According to HSE12+SOC, orthorhombic MgRb₂ClBr₃ (100) in Immm (film thickness 10.0 Å) has an electron affinity of 1.6 eV.
According to CHGNet 0.3.0 (machine-learned potential), tetragonal InIr₂U₂ (100) in P4/mbm (film thickness 3.8 Å) has a surface formation energy of 1.1 J m-2.
According to r²SCAN, a neutral zinc-site vacancy (site 2 of 2) in rhombohedral Zn₄Cd₃Se₇ in R3 (42 atoms/cell) has a theoretical largest energy gap near the Fermi level of 1.483 eV and a theoretical energy separation between the highest filled and lowest empty states of 0.000 eV.
At the vdW-DF3-opt2 level, In substituting for Ge in Ag2GeS3 in Cmc21 (1 in 6) (remark: doubtful: it includes the strain energy of another functional's geometry) shows an energy of substitution of 0.0 eV.
At the r²SCAN level, a (112̄0) slab of rhombohedral V₂O₃ (vanadium trioxide) in R3̄ (film thickness 9.5 Å) (remark: doubtful) shows a surface formation energy of 1.4 J m-2.
According to HSE06, a (100)-oriented slab of InSrN (~10 Å thick, indexed on the ordered crystal's axes) has a theoretical energy band gap of 0.0 eV.
According to HSE12s, orthorhombic MoV₂Ge₆ (001) in C222 (film thickness 19.7 Å) (remark: doubtful: it includes the strain energy of another functional's geometry) has a surface formation energy of 0.3 J m-2.
At the HSE06 level, a fluorine atom occupying a nitrogen lattice site in orthorhombic Zr₄BN₂ in Cmcm (on 1 of 12 sublattice sites) shows an energy of substitution of 0.4 eV.
In experiments on ZnGeAs2 (I-42d), the band gap is 1.15 eV (chalcopyrite, at Γ). At the HSE06 level, chalcopyrite zinc germanium diarsenide shows a theoretical largest energy gap near the Fermi level of 1.033 eV and a theoretical energy separation between the highest filled and lowest empty states of 1.033 eV.
According to PBEsol, tetragonal AlMo₄Nb₅ (110) in P4/mmm (film thickness 4.6 Å) has an E_vac − E_F of 4.6 eV.
At the PBEsol level, a (0001)-oriented slab of Sc₃YMg₃ (thickness ≈ 13 Å, indices referred to the ordered cell, In substituted for the outermost Mg) shows an E_vac − E_F of 3.7 eV.
At the r²SCAN+SOC level, cubic SnAuCu (110) in F4̄3m (film thickness 8.6 Å) (remark: doubtful) shows a density of states within about 0.2 eV of the Fermi energy of 0.343 states/eV per atom.
At the optB88-vdW level, a magnesium atom occupying a tin lattice site (next to 4 Au and 2 Sb) in tetragonal Sn₃AuSb₂ in I4/mmm (on 1 of 15 sublattice sites) shows a density of states within about 0.4 eV of the Fermi energy of 0.468 states/eV per atom.
At the r²SCAN level, monoclinic Ni₅Pt₇ in P2/m shows a lattice parameter a of 5.386 Å, a unit-cell edge length b of 3.787 Å and a c-axis lattice parameter of 8.443 Å.
According to r²SCAN, triclinic Cd₄P₇Te in P1 (dopants close together) has a lattice parameter a of 7.572 Å, a unit-cell edge length b of 7.706 Å, a c-axis lattice parameter of 10.14 Å and a closest separation of the Te atom pair of 3.554 Å.
According to HSE06, tetragonal Ni₃Pd₂PtFe₄ in P4mm has a density of states within about 0.4 eV of the Fermi energy of 0.440 states/eV per atom, a spin polarisation of the electronic states near the Fermi level of -47.24 % and a maximum site-projected spin moment of 3.398 μ_B.